{"compound": "rhombohedral Fe2Co2Ni", "space_group": "R3m", "system": "(11-20) face, slab thickness = 6.2 Å", "method": "AM05", "remark": "doubtful: it includes the strain energy of another functional's geometry", "surface energy [J m-2]": 3.12}
{"compound": "orthorhombic TiPtGe2", "space_group": "Pmc2_1", "system": "(010) face, slab thickness = 19.3 Å", "method": "PET-OMat-S (machine-learned potential)", "surface energy [J m-2]": 1.22}
{"compound": "orthorhombic Cu2HgSiSe2Te2", "space_group": "Fmm2", "system": "(110) face, slab thickness = 11.8 Å", "method": "PET-OMat-S (machine-learned potential)", "surface energy [J m-2]": 0.33}
{"compound": "orthorhombic indium(I) selenide", "space_group": "Cmcm", "system": "(001) face, slab thickness = 12.0 Å", "method": "DFT (LDA)", "remark": "doubtful: it includes the strain energy of another functional's geometry", "surface energy [J m-2]": 0.32}
{"compound": "monoclinic In2Ga2BAs5", "space_group": "Cm", "system": "(010) face, slab thickness = 4.0 Å", "method": "DFT-r2SCAN", "surface energy [J m-2]": 0.43}
{"compound": "CaNbIr2Al", "space_group": "I-4m2", "system": "(100) surface, 4.1 Å film", "method": "DFT-PBEsol", "surface energy [J m-2]": 1.71}
{"compound": "La5PSe4", "space_group": "I4/mmm", "system": "(001) surface, 15.0 Å film", "method": "r2SCAN+rVV10", "surface energy [J m-2]": 0.77}
{"compound": "tetragonal NaMg2AlSe4", "space_group": "I-42m", "system": "(100) face, slab thickness = 9.4 Å", "method": "DFT-HSE06", "surface energy [J m-2]": 0.62}
{"compound": "orthorhombic Cu5In", "space_group": "Cmmm", "system": "(100) face, slab thickness = 5.7 Å", "method": "DFT-PBEsol", "surface energy [J m-2]": 1.46}
{"compound": "Zr3Sn", "space_group": "Pm-3m", "system": "(111) surface, 15.3 Å film", "method": "PET-OMAD-S (machine-learned potential)", "surface energy [J m-2]": 1.49}
{"compound": "Sc3AgIn2", "space_group": "P-3m1", "system": "(10-10) surface, 4.3 Å film", "method": "DFT-r2SCAN", "surface energy [J m-2]": 1.26}
{"compound": "monoclinic Cs2Zn2STe2", "space_group": "C2/m", "system": "(110) face, slab thickness = 12.4 Å", "method": "DFT-r2SCAN", "surface energy [J m-2]": 0.20}
{"compound": "tetragonal ZrPd4Zn5", "space_group": "P4/mmm", "system": "(110) face, slab thickness = 4.3 Å", "method": "MACE-MPA-0 (machine-learned potential)", "surface energy [J m-2]": 1.17}
{"compound": "PtGaS", "space_group": "P21", "system": "(100) surface, 11.0 Å film", "method": "DFT (LDA)", "remark": "doubtful: it includes the strain energy of another functional's geometry", "surface energy [J m-2]": 0.80}
{"compound": "triclinic LaPd8In2", "space_group": "P-1", "system": "(010) face, slab thickness = 18.5 Å", "method": "DFT-r2SCAN", "surface energy [J m-2]": 1.31}
{"compound": "SrMg2F6", "space_group": "P-31m", "system": "(11-20) surface, 5.2 Å film", "method": "DFT-PBEsol", "surface energy [J m-2]": 0.60}
{"compound": "tetragonal MgSc2Ir", "space_group": "P4/mmm", "system": "(110) face, slab thickness = 17.6 Å", "method": "DFT-HSE06", "remark": "doubtful: it includes the strain energy of another functional's geometry", "surface energy [J m-2]": 1.12}
{"compound": "rhombohedral ordered Sc2AgIn0.5Al0.5", "space_group": "R-3m", "system": "(10-10) face, slab thickness = 5.6 Å", "method": "DFT-HSE06", "remark": "doubtful: it includes the strain energy of another functional's geometry", "surface energy [J m-2]": 1.35}
{"compound": "Ca2ZnGa6", "space_group": "C2/m", "system": "(110) surface, 5.0 Å film", "method": "MACE-MPA-0 (machine-learned potential)", "surface energy [J m-2]": 0.64}
{"compound": "tetragonal YbNi4As2", "space_group": "P4_2/mnm", "system": "(001) face, slab thickness = 9.2 Å", "method": "MS1", "remark": "doubtful: it includes the strain energy of another functional's geometry", "surface energy [J m-2]": 1.64}
{"compound": "hexagonal Y3MnAl3Ge2", "space_group": "P-62m", "system": "(10-10) face, slab thickness = 6.0 Å", "method": "MS0", "remark": "not the ground state; doubtful: it includes the strain energy of another functional's geometry", "surface energy [J m-2]": 1.29}
{"compound": "BaZn", "space_group": "Pm-3m", "system": "(110) surface, 11.3 Å film", "method": "DFT-r2SCAN", "surface energy [J m-2]": 0.49}
{"compound": "orthorhombic Co3NiCu3", "space_group": "Imm2", "system": "(010) face, slab thickness = 8.7 Å", "method": "PET-OMat-S (machine-learned potential)", "surface energy [J m-2]": 2.11}
{"compound": "La3ZnIn2", "space_group": "P-3m1", "system": "(10-10) surface, 14.1 Å film", "method": "MACE-MPA-0 (machine-learned potential)", "surface energy [J m-2]": 0.79}
{"compound": "monoclinic ordered Sr0.2Ca0.8O", "space_group": "C2/m", "system": "(010) face, slab thickness = 5.1 Å", "method": "DFT-r2SCAN", "surface energy [J m-2]": 1.72}
{"compound": "Ce2N2Se", "space_group": "P-3m1", "system": "(11-20) surface, 3.9 Å film", "method": "DFT-r2SCAN", "surface energy [J m-2]": 0.97}
{"compound": "rhombohedral PdGaO2", "space_group": "R-3m", "system": "(11-20) face, slab thickness = 13.2 Å", "method": "N12", "remark": "doubtful: it includes the strain energy of another functional's geometry", "surface energy [J m-2]": 1.19}
{"compound": "hexagonal Sc2Co3Al", "space_group": "P6_3/mmc", "system": "(10-10) face, slab thickness = 4.3 Å", "method": "DFT-HSE06", "remark": "doubtful: it includes the strain energy of another functional's geometry", "surface energy [J m-2]": 0.95}
{"compound": "tetragonal CsAgCdTe2", "space_group": "I-4m2", "system": "(100) face, slab thickness = 4.6 Å", "method": "PET-OMAD-S (machine-learned potential)", "surface energy [J m-2]": 0.27}
{"compound": "tetragonal MgTaRh2", "space_group": "I4/mmm", "system": "(100) face, slab thickness = 4.2 Å", "method": "HISS", "remark": "doubtful: it includes the strain energy of another functional's geometry", "surface energy [J m-2]": 2.01}
{"compound": "orthorhombic ordered Sn0.5Si2Ge1.5C", "space_group": "Imm2", "system": "(100) face, slab thickness = 7.0 Å", "method": "DFT-r2SCAN", "surface energy [J m-2]": 0.96}
{"compound": "orthorhombic Cu2GeSTe2", "space_group": "Imm2", "system": "(100) face, slab thickness = 6.2 Å", "method": "DFT-PBEsol", "surface energy [J m-2]": 0.42}